Calculated properties

SiN(C(CH3)(NCH3))(CH3)* → Me-amd* + Si* on Rh(111), Me-amd: N,N'-dimethylacetamidinate; harmonic transition-state theory on RPBE//rev-vdW-DF2; log10 of the forward rate constant in s⁻¹ (200 °C) 5.3; log10 of the forward rate constant in s⁻¹ (300 °C) 6.6; log10 of the forward rate constant in s⁻¹ (400 °C) 7.5; log10 of the backward rate constant in s⁻¹ (300 °C, per site at unit coverages) 8.1
reaction CHCHCO* + O* → CCHCO* + OH* on the Ni(111) surface; harmonic transition-state theory on RPBE//rev-vdW-DF2; log10 of the forward rate constant in s⁻¹ (200 °C, per site at unit coverages) -0.3; log10 of the forward rate constant in s⁻¹ (300 °C, per site at unit coverages) 2.0; log10 of the forward rate constant in s⁻¹ (400 °C, per site at unit coverages) 3.7; log10 of the backward rate constant in s⁻¹ (300 °C, per site at unit coverages) 4.7
reaction Ni(acac)2* → Ni(acac)* + acac* on Ni/Si-terminated NiSi(111) precovered with 1.3 acac per nm², 1.54 nm² cell, acac: acetylacetonate; harmonic transition-state theory on rev-vdW-DF2 (remark: this method missed its lab check on clean surfaces' barriers; the saddle has no imaginary mode on a rigid slab; may be too fast, as any rise to the separated fragments isn't counted; DFT didn't follow the whole path); log10 of the forward rate constant in s⁻¹ (200 °C) 9.9; log10 of the forward rate constant in s⁻¹ (300 °C) 10.3; log10 of the forward rate constant in s⁻¹ (400 °C) 10.6; log10 of the reaction probability per collision from the gas (300 °C, if the layer doesn't block it) 0.0
CH2OH(ads) → CH2(ads) + OH(ads) on δ-Ni2Si(100) with Ni termination, axes b < a < c; harmonic transition-state theory on r²SCAN+rVV10//rev-vdW-DF2 (remark: the same calculation in rev-vdW-DF2 missed its lab check on barriers); log10 of the forward rate constant in s⁻¹ (200 °C) 8.1; log10 of the forward rate constant in s⁻¹ (300 °C) 9.0; log10 of the forward rate constant in s⁻¹ (400 °C) 9.7; log10 of the backward rate constant in s⁻¹ (300 °C, per site at unit coverages) 1.2
the reaction SiF4* → SiF3* + F* on Si-terminated CoSi2(111); harmonic transition-state theory on optB88-vdW//rev-vdW-DF2 (remark: the same calculation in rev-vdW-DF2 missed its lab check on barriers); log10 of the forward rate constant in s⁻¹ (200 °C) 0.9; log10 of the forward rate constant in s⁻¹ (300 °C) 2.8; log10 of the forward rate constant in s⁻¹ (400 °C) 4.2; log10 of the backward rate constant in s⁻¹ (300 °C, per site at unit coverages) -0.2; log10 of the reaction probability per collision from the gas (300 °C) -9.9
cyclo[CH(O)CH2CHCHCHCH](ads) + O(ads) → cyclo[CCH2CH(O)CHCHCH](ads) + OH(ads) on Mo(110); harmonic transition-state theory on rev-vdW-DF2 (remark: this method missed its lab check on barriers); log10 of the forward rate constant in s⁻¹ (200 °C, per site at unit coverages) -1.9; log10 of the forward rate constant in s⁻¹ (300 °C, per site at unit coverages) 0.7; log10 of the forward rate constant in s⁻¹ (400 °C, per site at unit coverages) 2.6; log10 of the backward rate constant in s⁻¹ (300 °C, per site at unit coverages) 7.0
elementary step *BO → *B + *O on the Al/Rh-terminated (110) surface of RhAl; harmonic transition-state theory on optB88-vdW//rev-vdW-DF2 (remark: the same calculation in rev-vdW-DF2 missed its lab check on barriers); log10 of the forward rate constant in s⁻¹ (200 °C) -7.5; log10 of the forward rate constant in s⁻¹ (300 °C) -4.2; log10 of the forward rate constant in s⁻¹ (400 °C) -1.9; log10 of the backward rate constant in s⁻¹ (300 °C, per site at unit coverages) 5.7
the reaction SiBrN(CH3)2* → N(CH3)2* + SiBr* on Si-terminated TaSi2(10-12); harmonic transition-state theory on RPBE//rev-vdW-DF2; log10 of the forward rate constant in s⁻¹ (200 °C) 10.2; log10 of the forward rate constant in s⁻¹ (300 °C) 10.7; log10 of the forward rate constant in s⁻¹ (400 °C) 11.0; log10 of the backward rate constant in s⁻¹ (300 °C, per site at unit coverages) 8.4
Ti(C2H4)I3* → TiI3* + C2H4* on Al-terminated Al3Ti(110); harmonic transition-state theory on rev-vdW-DF2 (remark: this method missed its lab check on barriers; the program warned about an electronic state); log10 of the forward rate constant in s⁻¹ (200 °C) 8.8; log10 of the forward rate constant in s⁻¹ (300 °C) 9.6; log10 of the forward rate constant in s⁻¹ (400 °C) 10.2; log10 of the backward rate constant in s⁻¹ (300 °C, per site at unit coverages) 11.0
the reaction Cu(acac)2* → Cu(acac)* + acac* on Al-terminated θ-CuAl2(001), acac: acetylacetonate; harmonic transition-state theory on optB88-vdW//rev-vdW-DF2 (remark: the same calculation in rev-vdW-DF2 missed its lab check on barriers; a bond is so stretched that an adsorbate may be little more than its pieces; the saddle has no imaginary mode on a rigid slab; the surface itself rearranges; it probably has a faster way to split); log10 of the forward rate constant in s⁻¹ (200 °C) 10.2; log10 of the forward rate constant in s⁻¹ (300 °C) 10.6; log10 of the forward rate constant in s⁻¹ (400 °C) 10.8
surface reaction SiF3(ads) → SiF2(ads) + F(ads) on C49-TiSi2(021) with Si termination (lattice parameters a < c < b); harmonic transition-state theory on optB88-vdW//rev-vdW-DF2 (remark: the same calculation in rev-vdW-DF2 missed its lab check on barriers); log10 of the forward rate constant in s⁻¹ (200 °C) 4.2; log10 of the forward rate constant in s⁻¹ (300 °C) 5.6; log10 of the forward rate constant in s⁻¹ (400 °C) 6.6; log10 of the backward rate constant in s⁻¹ (300 °C, per site at unit coverages) 7.6
elementary step CNH* → CN* + H* at the Hf/N-terminated (100) surface of HfN; harmonic transition-state theory on r²SCAN+rVV10//rev-vdW-DF2 (remark: the same calculation in rev-vdW-DF2 missed its lab check on barriers; the program warned about an electronic state); log10 of the forward rate constant in s⁻¹ (200 °C) 5.8; log10 of the forward rate constant in s⁻¹ (300 °C) 7.1; log10 of the forward rate constant in s⁻¹ (400 °C) 8.1; log10 of the backward rate constant in s⁻¹ (300 °C, per site at unit coverages) -3.6
the reaction HCN* → CH* + N* on Ru(0001) precovered with 5.9 N per nm², 1.02 nm² cell; harmonic transition-state theory on r²SCAN+rVV10//rev-vdW-DF2 (remark: the same calculation in rev-vdW-DF2 missed its lab check on clean surfaces' barriers; the barrier may be too high, as the path starts above the reactants' lowest state); log10 of the forward rate constant in s⁻¹ (200 °C) -0.6; log10 of the forward rate constant in s⁻¹ (300 °C) 1.7; log10 of the forward rate constant in s⁻¹ (400 °C) 3.4; log10 of the backward rate constant in s⁻¹ (300 °C, per site at unit coverages) -0.9
reaction SiH4* → SiH3* + H* on Si-terminated tetragonal MoSi2(112) precovered with 4.0 N(CH3)2 per nm², simulation cell of 1.24 nm² in the surface plane; harmonic transition-state theory on r²SCAN+rVV10//rev-vdW-DF2 (remark: the same calculation in rev-vdW-DF2 missed its lab check on clean surfaces' barriers; the saddle has no imaginary mode on a rigid slab); log10 of the forward rate constant in s⁻¹ (200 °C) 1.7; log10 of the forward rate constant in s⁻¹ (300 °C) 3.2; log10 of the forward rate constant in s⁻¹ (400 °C) 4.3; log10 of the reaction probability per collision from the gas (300 °C, if the layer doesn't block it) -8.6
the reaction Ta((CH3)3CNH2)(NH)* → Ta(NH)* + (CH3)3CNH2* on N-terminated ε-TaN(10-11); harmonic transition-state theory on optB88-vdW//rev-vdW-DF2 (remark: the same calculation in rev-vdW-DF2 missed its lab check on barriers; the barrier may be far too high, as the path may not begin at the reactant's lowest pose); log10 of the forward rate constant in s⁻¹ (200 °C) -1.2; log10 of the forward rate constant in s⁻¹ (300 °C) 1.4; log10 of the forward rate constant in s⁻¹ (400 °C) 3.3; log10 of the backward rate constant in s⁻¹ (300 °C, per site at unit coverages) -0.6
elementary step CH2CO* + * → CH2* + CO* on Ir(111); harmonic transition-state theory on rev-vdW-DF2 (remark: this method missed its lab check on barriers); log10 of the forward rate constant in s⁻¹ (200 °C) 9.0; log10 of the forward rate constant in s⁻¹ (300 °C) 9.9; log10 of the forward rate constant in s⁻¹ (400 °C) 10.5; log10 of the backward rate constant in s⁻¹ (300 °C, per site at unit coverages) 1.1; log10 of the reaction probability per collision from the gas (300 °C) 0.0